First-principles data

1. As dangling-bond defect (two As–Ga back bonds, one As–In) after Cl addition, in the interfacial region of Al2O3 on In0.5Ga0.5As(110), lower In0.5Ga0.5As (110) face against Al2O3, interface 2, 1.0 Å into In0.5Ga0.5As: TASK (remark: one site in one model; shallow levels aren't counted; a lower structure may be missing; the passivant also bonds to other atoms; a nearby site is lower; a lower state of another sort isn't counted) stable charge across the gap of In0.5Ga0.5As 0.00 e